DFT results

Compound & Space group & System & Theory & Result \\
\hline
wurtzite GaN & - & gallium monovacancy (VGa), charge -2, spin 1/2, about Cs symmetry, nucleus: Ga with 4 N at 1.95 to 1.96 Å, 3.49 Å from the atom with the most spin & DD-PBE0 on HSE06 geometries & ⁶⁹Ga quadrupole coupling constant 2.26 MHz; Voronoi atomic spin population ρ -0.001 electrons \\
InGaZnO$_4$ & P2/m, no. 10 & vacancy–hydrogen complex (V$_\text{In}$–H$_\text{i}$), Ga and Zn ordered in rows, charge -1, spin 1/2, on the In site with 6 O at a mean 2.19 Å, about Cs symmetry, nucleus: Ga with 5 O at 1.87 to 2.17 Å, 3.7 Å from the atom with the most spin, mean of 2 alike & r2SCAN on HSE06 geometries & ⁶⁹Ga quadrupole coupling constant 9.42 MHz; Voronoi atomic spin population ρ -0.001 electrons \\
β-Ga$_2$O$_3$ & - & substitutional iron on the gallium site (FeGa), charge 0, spin 5/2, on the Ga site with 6 O at a mean 2.00 Å, about Cs symmetry, nucleus: Ga with 4 O at 1.83 to 1.86 Å, 3.34 Å from the atom with the most spin, mean of 2 alike & HSE06 & ⁶⁹Ga quadrupole coupling constant 15.9 MHz; quadrupolar asymmetry parameter η$_Q$ 0.76; Voronoi atomic spin population ρ 0.005 electrons; integrated s spin density inside the atomic PAW sphere 0.001 electrons; p-orbital spin population in the atom's PAW sphere 0.003 electrons; d-orbital spin population in the atom's PAW sphere 0.002 electrons \\